Calculated properties

## Hf2GaGe3 in Amm2
r2SCAN meta-GGA results
energy of formation: -0.51 eV per atom

## BiSnSbO6 in P312, trigonal
r2SCAN meta-GGA results
elastic constant (C11): 278 GPa
elastic constant (C12): 134 GPa
elastic constant (C13): 98.2 GPa
elastic constant (C33): 161 GPa
elastic constant (C44): 72.3 GPa
elastic constant (C15): 20.2 GPa

## LiCoFeO4 in Imma, orthorhombic
r2SCAN+U results
electron mass (along b): 0.97 m_e
electron mass (along a): 1.5 m_e
electron mass (along c): 2.0 m_e

## YZn4 in Cmcm, orthorhombic
r2SCAN meta-GGA results
elastic constant (C11): 95.8 GPa
elastic constant (C12): 88.1 GPa
elastic constant (C13): 76.3 GPa
elastic constant (C22): 114 GPa
elastic constant (C23): 53.6 GPa
elastic constant (C33): 123 GPa

## Co3AlSi5 in C2/c, monoclinic
r2SCAN meta-GGA results
interband ε2 (3 eV): 10
interband ε2 (5 eV): 8.4

## RbMnRu2O8 in P-1, triclinic
r2SCAN meta-GGA results
distance to the next valence band of its spin: 0.10 eV

## NaCaAs in F-43m, cubic
r2SCAN+rVV10 results
electrons per atom (filled shells, As 4s): 1.8
band centre from the valence band top (filled shells, As 4s): -8.67 eV
electrons per atom (filled shells, As 4p): 4.9
band centre from the valence band top (filled shells, As 4p): -0.52 eV

## Fe2NiAu in P4/mmm, tetragonal
r2SCAN meta-GGA results
states at the Fermi level per eV per atom of its element (Fe 3d): 0.47
states at the Fermi level per eV per atom of its element (Ni 3d): 0.29
states at the Fermi level per eV per atom of its element (Au 5d): 0.073

## Sc5Ir6Ga in Immm
r2SCAN meta-GGA results
shear modulus: 88.8 GPa
Young's modulus: 230 GPa
Poisson ratio: 0.30
density: 12.5 g/cm³
hydrostatic bulk modulus: 189 GPa
universal anisotropy index: 0.05

## Y2Cu2Zn in P4/mbm
r2SCAN meta-GGA results
interband ε2 (3 eV): 11
interband ε2 (5 eV): 5.8

## NiAu2Zn in Fm-3m, cubic
r2SCAN meta-GGA results
permittivity at 633 nm (ε1): -8.5
permittivity at 633 nm (ε2): 16

## La2SnTe in R-3m, rhombohedral
HSE06 hybrid DFT results
calculated band gap with spin-orbit coupling: 0.00 eV

## Ba2MnNbO6 in I4/mmm, tetragonal
HSE06 hybrid DFT results
sizes of the largest moments within atomic spheres (Mn): 3.33 μB

## Sc4AgAl3 in I4/mmm
r2SCAN meta-GGA results
field gradient Vzz (Sc): 0.42 ×10²¹ V/m²
field gradient's asymmetry (Sc): 0.73
quadrupole coupling size (Sc): 2.26 MHz
highest NQR line (Sc): 0.457 MHz
field gradient Vzz (Ag): -0.81 ×10²¹ V/m²
field gradient's asymmetry (Ag): 0.00

## PuMg2H7 in P4_12_12, tetragonal
r2SCAN meta-GGA results
sizes of spin moments (with spin-orbit coupling, Pu): 4.11 μB
net spin moment (with spin-orbit coupling): 4.87 μB per formula unit

## MgPtGa5 in P4/mmm
r2SCAN meta-GGA results
energy of formation: -0.26 eV per atom